Calculations on orthorhombic Ba1 N1 Tl1 Zr5 (space group No. 59) with GGA-PBEsol yield a volume of 24.3 Å^3/atom.